Calculations on the aqueous equilibrium [Zr(H3SiO4)2(OH)2(H2O)3] ⇌ [Zr(H3SiO4)2(OH)3(H2O)]⁻ + H2O + H⁺ (ligand, in any protonation state: silicate) with ωB97M-V/SMD//B3LYP-D4 with no outer waters and a literature proton hydration energy (remark: this method missed its lab check; the method's mean absolute error on like measurements is 4.1 log units) yield a dissociation constant (pKa, 25 °C) of 3.0 and a Δ_rG⦵(25 °C) of 16.9 kJ/mol.
Calculations on aqueous-phase dissociation according to [Ba(C6H5O2)(H2O)8]⁺ ⇄ H⁺ + [Ba(C6H4O2)(H2O)6] + 2 H2O (ligand, in any protonation state: catecholate) with LC-ωPBE-D3(BJ)/SMD//B3LYP-D4 with no outer waters and a literature proton hydration energy (remark: the same calculation in ωB97M-V/SMD missed its lab check; the method's mean absolute error on like measurements is 4.1 log units) yield a dissociation constant (pKa, 25 °C) of 11.7.
With ωB97M-V/SMD//B3LYP-D4 with no outer waters and a literature proton hydration energy, we obtain for [Pd(C2H8N2)(H2O)2]2+ = [Pd(C2H8N2)(OH)(H2O)]+ + H+ (aqueous) (ligand, in any protonation state: ethylenediamine) (remark: this method missed its lab check; the method's mean absolute error on like measurements is 4.1 log units) a dissociation constant (pKa, 25 °C) of 3.0 and a Δ_rG⦵(25 °C) of 17.1 kJ/mol.
Calculations on the aqueous deprotonation reaction [Ba(H2PO4)(H2O)7]⁺ → [Ba(HPO4)(H2O)7] + H⁺ (ligand, in any protonation state: phosphate) with ωB97M-V/SMD//B3LYP-D4 with 12 explicit outer waters (remark: this method missed its lab check; the method's mean absolute error on like measurements is 1.6 log units) yield a dissociation constant (pKa, 25 °C) of 5.3 and a Δ_rG⦵(25 °C) of 30.2 kJ/mol.
With PBE0-D3(BJ)/SMD//B3LYP-D4 with no outer waters and a literature proton hydration energy, we obtain for the reaction [Mg(C6H6O7)(H2O)3](aq) ⇌ [Mg(C6H5O7)(H2O)3]⁻(aq) + H⁺(aq) (ligand, in any protonation state: citrate) (remark: the same calculation in ωB97M-V/SMD missed its lab check; the method's mean absolute error on like measurements is 4.1 log units) a dissociation constant (pKa, 25 °C) of 6.4.
With ωB97M-V/C-PCM//B3LYP-D4 with no outer waters and a literature proton hydration energy, we obtain for the aqueous deprotonation reaction [Ru(C3H3O4)(H2O)4]⁺ → [Ru(C3H2O4)(H2O)4] + H⁺ (ligand, in any protonation state: malonate) (remark: the same calculation in ωB97M-V/SMD missed its lab check) a dissociation constant (pKa, 25 °C) of -0.3.
Calculations on the aqueous equilibrium [Al(C2H4NO2)(H2O)4]²⁺ ⇌ [Al(C2H4NO2)(OH)(H2O)3]⁺ + H⁺ (ligand, in any protonation state: glycinate) with ωB97M-V/SMD//B3LYP-D4 with 12 explicit outer waters plus a DLPNO-CCSD(T) correction found without them (remark: the same calculation in ωB97M-V/SMD missed its lab check; the method's mean absolute error on like measurements is 1.9 log units) yield a dissociation constant (pKa, 25 °C) of 4.0.
Calculations on the acid ionization of [Ga(C2H3N3)2(H2O)4]³⁺ in water to H⁺ and the conjugate base [Ga(C2H3N3)2(OH)(H2O)3]²⁺ (ligand, in any protonation state: 1,2,4-triazole) with ωB97M-V/C-PCM//B3LYP-D4 with no outer waters and a literature proton hydration energy (remark: the same calculation in ωB97M-V/SMD missed its lab check) yield a dissociation constant (pKa, 25 °C) of -8.0.
With PBE0-D3(BJ)/SMD//B3LYP-D4 with no outer waters and a literature proton hydration energy, we obtain for the aqueous-phase deprotonation [Zr(H2PO4)(OH)(H2O)6]²⁺ → [Zr(HPO4)(OH)(H2O)4]⁺ + H⁺ + 2 H2O (ligand, in any protonation state: phosphate) (remark: the same calculation in ωB97M-V/SMD missed its lab check; the method's mean absolute error on like measurements is 4.1 log units) a dissociation constant (pKa, 25 °C) of -5.2.
Calculations on the aqueous equilibrium [Ru(SO4)2(H2O)4]⁻ ⇌ [Ru(SO4)2(OH)(H2O)3]²⁻ + H⁺ (ligand, in any protonation state: sulfate) with r2SCAN-D4/SMD//B3LYP-D4 with 12 explicit outer waters (remark: the same calculation in ωB97M-V/SMD missed its lab check; the method's mean absolute error on like measurements is 2.6 log units) yield a dissociation constant (pKa, 25 °C) of 6.0.
With DLPNO-CCSD(T)/CBS//B3LYP-D4 plus ωB97M-V/SMD solvation with no outer waters and a literature proton hydration energy, we obtain for [Pt(C2H3N3)(H2O)3]2+ = [Pt(C2H3N3)(OH)(H2O)2]+ + H+ (aqueous) (ligand, in any protonation state: 1,2,4-triazole) (remark: the same calculation in ωB97M-V/SMD missed its lab check; the method's mean absolute error on like measurements is 4.4 log units) a dissociation constant (pKa, 25 °C) of -1.2.
With r2SCAN-D4/SMD//B3LYP-D4 with no outer waters and a literature proton hydration energy, we obtain for the ionization equilibrium [Sc(C2H6O7P2)(H2O)5]⁺ ⇌ H⁺ + [Sc(C2H5O7P2)(H2O)4] + H2O in aqueous media (ligand, in any protonation state: 1-hydroxyethane-1,1-diphosphonate) (remark: the same calculation in ωB97M-V/SMD missed its lab check; the method's mean absolute error on like measurements is 4.0 log units) a dissociation constant (pKa, 25 °C) of 0.7.
Calculations on the aqueous equilibrium [Ru(C2H3N3)2(H2O)4]³⁺ ⇌ [Ru(C2H3N3)2(OH)(H2O)3]²⁺ + H⁺ (ligand, in any protonation state: 1,2,4-triazole) with PBE0-D3(BJ)/SMD//B3LYP-D4 with 12 explicit outer waters (remark: the same calculation in ωB97M-V/SMD missed its lab check; the method's mean absolute error on like measurements is 2.2 log units) yield a dissociation constant (pKa, 25 °C) of -0.5.
Calculations on [Ce(HO2)2(H2O)5]2+ = [Ce(HO2)(O2)(H2O)5]+ + H+ (aqueous) (ligand, in any protonation state: peroxide) with ωB97M-V/C-PCM//B3LYP-D4 with no outer waters and a literature proton hydration energy (remark: the same calculation in ωB97M-V/SMD missed its lab check) yield a dissociation constant (pKa, 25 °C) of -9.3.
Calculations on the reaction [Ta(C3H2O4)(C3H3O4)(OH)2(H2O)](aq) ⇌ [Ta(C3H2O4)(C3H3O4)(OH)3]⁻(aq) + H⁺(aq) (ligand, in any protonation state: malonate) with ωB97M-V/SMD//B3LYP-D4 with no outer waters and a literature proton hydration energy (remark: this method missed its lab check; the method's mean absolute error on like measurements is 4.1 log units) yield a dissociation constant (pKa, 25 °C) of -5.7 and a Δ_rG⦵(25 °C) of -32.6 kJ/mol.
Calculations on the aqueous deprotonation reaction [Pt(C5H7O2)(H2O)2]⁺ → [Pt(C5H7O2)(OH)(H2O)] + H⁺ (ligand, in any protonation state: acetylacetonate) with ωB97M-V/SMD//B3LYP-D4 with 12 explicit outer waters (remark: this method missed its lab check; the method's mean absolute error on like measurements is 1.6 log units) yield a dissociation constant (pKa, 25 °C) of 4.2 and a Δ_rG⦵(25 °C) of 23.8 kJ/mol.
With DLPNO-CCSD(T)/CBS//B3LYP-D4 plus ωB97M-V/SMD solvation with no outer waters and a literature proton hydration energy, we obtain for Ta(C2H3O2)2(OH)3(aq) + H2O = TaO(C2H3O2)2(OH)2(H2O)⁻ + H⁺ (ligand, in any protonation state: acetate) (remark: the same calculation in ωB97M-V/SMD missed its lab check; the method's mean absolute error on like measurements is 4.4 log units) a dissociation constant (pKa, 25 °C) of 2.9.
Calculations on the ionization equilibrium [Bi(C6H6O7)(H2O)5]⁺ ⇌ H⁺ + [Bi(C6H5O7)(H2O)4] + H2O in aqueous media (ligand, in any protonation state: citrate) with LC-ωPBE-D3(BJ)/SMD//B3LYP-D4 with no outer waters and a literature proton hydration energy (remark: the same calculation in ωB97M-V/SMD missed its lab check; the method's mean absolute error on like measurements is 4.1 log units) yield a dissociation constant (pKa, 25 °C) of -2.9.
With ωB97M-V/C-PCM//B3LYP-D4 with no outer waters and a literature proton hydration energy, we obtain for the aqueous equilibrium [Y(C4H5O6)(H2O)6]²⁺ ⇌ [Y(C4H4O6)(H2O)5]⁺ + H2O + H⁺ (ligand, in any protonation state: L-tartrate) (remark: the same calculation in ωB97M-V/SMD missed its lab check) a dissociation constant (pKa, 25 °C) of -4.0.
Calculations on the reaction [Au(C5H7O2)(H2O)](aq) ⇌ [Au(C5H7O2)(OH)]⁻(aq) + H⁺(aq) (ligand, in any protonation state: acetylacetonate) with ωB97M-V/SMD//B3LYP-D4 with no outer waters and a literature proton hydration energy (remark: this method missed its lab check; the method's mean absolute error on like measurements is 4.1 log units) yield a dissociation constant (pKa, 25 °C) of 6.9 and a Δ_rG⦵(25 °C) of 39.6 kJ/mol.
Calculations on the aqueous equilibrium [Ag(C3H3O4)(H2O)2] ⇌ [Ag(C3H2O4)(H2O)2]⁻ + H⁺ (ligand, in any protonation state: malonate) with ωB97M-V/C-PCM//B3LYP-D4 with no outer waters and a literature proton hydration energy (remark: the same calculation in ωB97M-V/SMD missed its lab check) yield a dissociation constant (pKa, 25 °C) of 9.6.